Computed values

HSE06 on r2SCAN+rVV10 geometries predicts that zinc blende ZnO doped with Al on 8.33% of cation sites, charge-compensated by cation vacancies on 4.17% of cation sites (stress-free, one quasi-random Zn42Al4O48 cell) (remark: not checked against measurements) has a valence band edge relative to the wurtzite VBM, with levels aligned at the anions of 0.06 eV and a shift of the conduction band minimum from its wurtzite-phase value, referenced to the anions of -0.12 eV.
HSE06 on r2SCAN+rVV10 geometries predicts that polar orthorhombic (Pca21) Hf0.5Zr0.5O2 with Sr on 6.25% of the cation sites and compensating vacancies on 3.12% of the O sites ((001) film at -2% biaxial strain, one quasi-random Hf15Zr15Sr2O62 cell, uniform polarization reversal through the tetragonal structure) (remark: not checked against measurements; the tetragonal structure is distorted; the reversed state isn't stable) has a barrier toward the tetragonal phase of 32.1 meV per formula unit.
PBEsol on r2SCAN+rVV10 geometries gives a free-standing (001) slab of polar orthorhombic (Pca21) ZrO2 with 6 cation layers (polar axis c, 1×2 cell, with 2 × (OH⁻ added on the positive face and H⁺ added on the negative face), doped with 1 Ta for Zr and 1 N for O per 53 Å² cell, dopants in the middle layers) (remark: not checked against measurements; sensitive to the arrangement of H; its sign can depend on which middle layer the dopants took) a change in vacuum-level discontinuity on dopant incorporation (surface with positive polarization charge minus surface with negative polarization charge) of -0.07 eV.
r2SCAN on HSE06 geometries predicts that the (P_Si–N_O) defect complex in zircon-type hafnium(IV) silicate (charge +1, spin 1/2, about Cs symmetry, nucleus: O with 1 Si at 1.63 Å and 2 Hf at 2.11 to 2.31 Å, 2.8 Å from the atom with the most spin, mean of 2 alike) has a Voronoi spin population of the atom of 0.027 electrons.